compound, symmetry, system, observed, functional, remark, workfunction [eV]
BaAuO2, R-3m, "(11-20) surface, 10.4 Å film", -, WC, -, 4.27
HfFe4Ge6(100) surface, "I-42m, no. 121", d_slab = 9.1 Å, -, DFT (r2SCAN), doubtful, 4.34
FePd6Zn5(100) surface, "C2/m, no. 12", d_slab = 13.0 Å, -, optB88-vdW, -, 4.61
La3Ni2Ge2(100) surface, "Immm, no. 71", d_slab = 4.3 Å, -, DFT (PBEsol), -, 3.32
Hf2GaN(11-20) surface, "R-3m, no. 166", d_slab = 4.8 Å, -, hybrid DFT (HSE06), -, 3.42
Co2PdSi2(100) surface, "P4/mbm, no. 127", d_slab = 6.6 Å, -, DFT (r2SCAN), -, 4.91
Ni3InAl2, P4/mmm, "(110) surface, 4.1 Å film", -, DFT (LDA), -, 4.78
Ti3V2N4(001) surface, "C2/m, no. 12", d_slab = 6.2 Å, -, DFT (r2SCAN), -, 3.82
4H-Ag(10-11) surface, -, d_slab = 9.0 Å, Ag (Fm-3m): work function = 4.74 eV, hybrid DFT (HSE06), doubtful, 4.25
YZrBi, I4/mmm, "(100) surface, 8.5 Å film", -, r²SCAN+SOC, -, 3.64
K2NiF4-type Sr2RuO4(100) surface, -, d_slab = 7.7 Å, -, hybrid DFT (HSE06), -, 3.63
ZrNiSi2(001) surface, "Cmcm, no. 63", d_slab = 13.4 Å, -, SG4, -, 4.34
Y2Pd6Sb3, P-62m, "(10-10) surface, 13.1 Å film", -, TM, "doubtful: the cells may differ in a second way, such as a distortion that only some of them made, so their differences needn't come from the stated change", 3.95
ZrTi5C6(010) surface, "C2/m, no. 12", d_slab = 9.3 Å, -, DFT (r2SCAN), -, 3.83
Y3Se2S2(001) surface, "C2/m, no. 12", d_slab = 6.8 Å, -, WC, -, 3.85
PtAg2(10-11) surface, "P-3m1, no. 164", d_slab = 4.6 Å, -, HISS, -, 4.89
CmAs, -, "slab cut parallel to the (001) plane, slab thickness of about 12 Å", -, PBEsol+SOC, -, 3.85
MgLaCu2Ga2(10-10) surface, "P-3m1, no. 164", d_slab = 11.0 Å, -, HISS, -, 4.21
Pt2Cu, -, "(0001) film, about 13 Å thick", -, DFT (PBEsol), -, 5.77
Ti4CrAlC2(11-20) surface, "P-6m2, no. 187", d_slab = 4.5 Å, -, DFT (PBEsol), -, 3.62
ScVB4(11-20) surface, "P6/mmm, no. 191", d_slab = 9.1 Å, -, hybrid DFT (HSE06), -, 4.62
Au2AgIn, I-4m2, "(100) surface, 10.2 Å film", -, DFT (LDA), -, 4.78
La3Au2Ag3(10-10) surface, "P-62m, no. 189", d_slab = 6.4 Å, -, r²SCAN+SOC, -, 3.08
ZrMnRh2(110) surface, "Fm-3m, no. 225", d_slab = 8.9 Å, -, hybrid DFT (HSE06), -, 4.12